clean (100) surface of germanium with p(2×2) ordering of buckled dimers, surface Ge atom (bonded to 3 Ge, and to C of the adsorbate; 0.4 Å below the adsorbate-free surface's top heavy atom) beside reacted Pt(MeCp)Me3 (split into C8H13Pt (on Ge) and CH3 (on Ge)), areal coverage of 0.78 per square nanometer by r2SCAN+rVV10 (remark: other products may be lower) -> min. Ge-Ge bond distance 2.46 Å, longest Ge–Ge bond length 2.59 Å, bond length between surface Ge and adsorbate C 1.98 Å